{"compound": "monoclinic ordered Hf0.5Zr0.5Se1.5Te0.5", "space_group": "C2/m, #12", "system": "neutral Zr_Hf defect, 36-atom cell, from the pure elements", "method": "MACE-MPA-0+D3(BJ) (machine-learned potential)", "energy of formation [eV]": 0.0}
{"compound": "triclinic Zr2TaSe5Te", "space_group": "P1, #1", "system": "neutral Ta_i defect, 36-atom cell, from the pure elements", "method": "r2SCAN+rVV10", "remark": "doubtful: it includes the strain energy of another functional's geometry", "energy of formation [eV]": 0.5}
{"compound": "monoclinic Ga4Al3N3P4", "space_group": "Cm, #8", "system": "neutral Va_Al defect (next to 1 N), 42-atom cell, from the pure elements", "method": "BEEF-vdW", "remark": "doubtful: it includes the strain energy of another functional's geometry", "energy of formation [eV]": 3.3}
{"compound": "Ge9Si7", "space_group": "Pmm2", "system": "neutral Ge vacancy (site 6 of 9), 32-atom cell, Ge-rich", "method": "GGA-PBEsol", "remark": "doubtful: a label or description may not fit the structure that was computed", "energy of formation [eV]": 2.5}
{"compound": "tetragonal Ru5CoAl6", "space_group": "P4/mmm, #123", "system": "neutral Va_Ru defect (site 2 of 3), 24-atom cell, from the pure elements", "method": "HSE", "remark": "doubtful: it includes the strain energy of another functional's geometry", "energy of formation [eV]": 1.8}
{"compound": "trigonal Ga2AlAs3", "space_group": "P3m1, #156", "system": "neutral Al_As defect (site 5 of 6), 36-atom cell, from the pure elements", "method": "PET-OMat-S (machine-learned potential)", "energy of formation [eV]": 2.2}
{"compound": "monoclinic CdZn5S6", "space_group": "Cm, #8", "system": "neutral Va_S defect (site 5 of 6), 24-atom cell, from the pure elements", "method": "MACE-MPA-0 (machine-learned potential)", "energy of formation [eV]": 3.2}
{"compound": "tetragonal Pd6AgBi", "space_group": "P4/mmm, #123", "system": "neutral Va_Bi defect, 32-atom cell, from the pure elements", "method": "rev-vdW-DF2", "remark": "doubtful: it includes the strain energy of another functional's geometry", "energy of formation [eV]": 2.2}
{"compound": "orthorhombic PtNi2CuAl4", "space_group": "Pmmm, #47", "system": "neutral Cu_Ni defect (site 2 of 2), 32-atom cell, from the pure elements", "method": "GGA-PBEsol", "energy of formation [eV]": 0.9}
{"compound": "tetragonal PdCu2", "space_group": "I4/mmm, #139", "system": "neutral Cu_Pd defect, 27-atom cell, Pd-rich", "method": "optPBE-vdW", "remark": "doubtful: it includes the strain energy of another functional's geometry", "energy of formation [eV]": 0.4}
{"compound": "trigonal Ta2Nb4C3N3", "space_group": "P-3m1, #164", "system": "neutral C_i defect, 48-atom cell, from the pure elements", "method": "MACE-MPA-0 (machine-learned potential)", "energy of formation [eV]": 3.1}
{"compound": "hexagonal Ti3InN2", "space_group": "P6_3/mmc, #194", "system": "neutral Va_In defect, 48-atom cell, from the pure elements", "method": "OFR2", "remark": "doubtful: it includes the strain energy of another functional's geometry", "energy of formation [eV]": 2.1}
{"compound": "monoclinic CaSnBr4", "space_group": "C2/m, #12", "system": "neutral Va_Ca defect, 36-atom cell, from the pure elements", "method": "r2SCAN+rVV10", "energy of formation [eV]": 6.4}
{"compound": "trigonal In5GaTeSe5", "space_group": "P3m1, #156", "system": "neutral H_i defect, 36-atom cell, from the pure elements", "method": "r2SCAN+D3(BJ)", "energy of formation [eV]": 1.9}
{"compound": "tetragonal SrInBi2", "space_group": "P4/mmm, #123", "system": "neutral Sr_In defect, 32-atom cell, from the pure elements", "method": "r²SCAN", "remark": "doubtful", "energy of formation [eV]": -1.4}
{"compound": "tetragonal ordered YSc0.5Al0.5N2", "space_group": "I-4, #82", "system": "neutral Sc_Al defect, 40-atom cell, from the pure elements", "method": "r²SCAN", "energy of formation [eV]": -1.1}